Computed values

formula & space group & case & measured & method & remark & result \\
\hline
hexagonal manganese antimonide & - & - & ordered moment = 3.3 μB (powder, for Mn, 293 K, form factor extrapolated to H = 0, neutron diffraction) & PBE & - & DOS within ~0.2 eV of E_F 0.605 states/eV per atom; spin polarization around the Fermi energy -6.64 %; largest on-site spin moment 3.222 Bohr magnetons \\
TiTa2NbC4 & P2/m, No. 10 & (001)-plane biaxial strain: +0.75% & - & PBEsol & - & DOS within ~0.2 eV of E_F 0.343 states/eV per atom; strain energy per atom 2.252 meV per atom; mean in-plane stress (negative in compression) 4.529 GPa \\
NbWS3Te & P3m1 & -1.6% biaxial strain in the (0001) plane & - & LDA & - & DOS within ~0.2 eV of E_F 0.463 states/eV per atom \\
NbReS3Se & P3m1, No. 156 & - & - & PBE+D3(BJ) & - & DOS within ~0.2 eV of E_F 0.781 states/eV per atom \\
RuTaCN & P63mc & on the lattice of RuMoCN & - & PBEsol & - & DOS within ~0.2 eV of E_F 0.593 states/eV per atom \\
ZrTa2NbN4 & Cmmm & at 4.5 GPa & - & rSCAN & - & DOS within ~0.2 eV of E_F 0.365 states/eV per atom \\
IrPt2 & Immm, No. 71 & (001)-plane biaxial strain: +3% & - & revTPSS & doubtful: the average over energy may be far from the value at the Fermi level itself, and can even change the other way & DOS within ~0.2 eV of E_F 1.736 states/eV per atom \\
BaPbH6 & R-3m, No. 166 & at 8 GPa & - & PBEsol & doubtful & DOS within ~0.2 eV of E_F 0.018 states/eV per atom \\
SrHfNi2Sb2 & R3m, No. 160 & - & - & MS2 & - & DOS within ~0.2 eV of E_F 0.243 states/eV per atom \\
VHfS4 & C2/m, No. 12 & - & - & PBE & - & DOS within ~0.2 eV of E_F 0.475 states/eV per atom; spin polarization around the Fermi energy 92.69 %; largest on-site spin moment 1.359 Bohr magnetons \\
NbAg2 & I4/mmm, No. 139 & at 9 GPa & - & PBEsol & - & DOS within ~0.2 eV of E_F 0.647 states/eV per atom; ⟨v_F⟩ 5.773 10⁵ m/s \\
FeCo2Ni & P4/mmm & -1% biaxial strain in the (100) plane & - & PBEsol & - & DOS within ~0.2 eV of E_F 0.924 states/eV per atom; ⟨v_F⟩ 2.974 10⁵ m/s; spin polarization around the Fermi energy -55.52 %; largest on-site spin moment 2.564 Bohr magnetons; strain energy per atom 1.719 meV per atom; mean in-plane stress (negative in compression) -2.441 GPa \\
Fe2Co2Au3 & I4mm, No. 107 & using the Fe2Co2Ni3 cell parameters & - & LDA & - & DOS within ~0.2 eV of E_F 1.051 states/eV per atom; spin polarization around the Fermi energy -14.59 %; largest on-site spin moment 2.193 Bohr magnetons \\
MoWN2 & P-6m2, No. 187 & - & - & PBEsol & - & DOS within ~0.2 eV of E_F 0.530 states/eV per atom; ⟨v_F⟩ 6.427 10⁵ m/s \\
In3Sr & P63/mmc, No. 194 & - & - & PBE+D3 & - & DOS within ~0.2 eV of E_F 0.607 states/eV per atom \\
Ti & Fm-3m & - & Ti (P63/mmc): shear modulus = 43.8 GPa (293 K); Ti (hcp): Young's modulus = 116 GPa (average) & PBEsol & - & DOS within ~0.2 eV of E_F 1.638 states/eV per atom; ⟨v_F⟩ 3.572 10⁵ m/s; VRH shear modulus G 37.77 GPa; Young's modulus (Voigt–Reuss–Hill average) 102.3 GPa; C11 142.0 GPa; C12 104.9 GPa \\
Ta2S5 & Cmmm, No. 65 & - & - & LDA & - & DOS within ~0.2 eV of E_F 0.535 states/eV per atom \\
Mo6IrPt & Pm-3, No. 200 & strained +3.38% in shear between [110] and [001] & - & PBE & - & DOS within ~0.2 eV of E_F 1.254 states/eV per atom; strain energy per atom 2.777 meV per atom; shear component of the stress tensor 1.737 GPa \\
Li2MnCoP2 & P-4m2, No. 115 & (001)-plane biaxial strain: +0.5% & - & r2SCAN+rVV10 & - & DOS within ~0.2 eV of E_F 0.478 states/eV per atom; strain energy per atom 0.423 meV per atom; mean in-plane stress (negative in compression) 1.006 GPa \\
VSeTe & - & sheet & - & PBEsol & doubtful & DOS within ~0.2 eV of E_F 0.412 states/eV per atom; spin polarization around the Fermi energy -12.02 % \\
TiTaSi4 & F222, No. 22 & - & - & r2SCAN & - & DOS within ~0.2 eV of E_F 0.247 states/eV per atom \\
PbSrCrBiSe6 & F-43m, No. 216 & using the BaSrCrBiSe6 cell parameters & - & WC & - & DOS within ~0.2 eV of E_F 0.774 states/eV per atom; spin polarization around the Fermi energy 36.67 %; largest on-site spin moment 2.652 Bohr magnetons \\
HfTaSi & Ima2, No. 46 & - & - & WC & - & DOS within ~0.2 eV of E_F 0.536 states/eV per atom \\
HfZrCN & P3m1, No. 156 & +2.4% strain applied along the [1-100] axis & - & optB88-vdW & - & DOS within ~0.2 eV of E_F 0.321 states/eV per atom; ⟨v_F⟩ 5.036 10⁵ m/s; strain energy per atom 8.708 meV per atom; uniaxial normal stress (compression negative) 9.385 GPa \\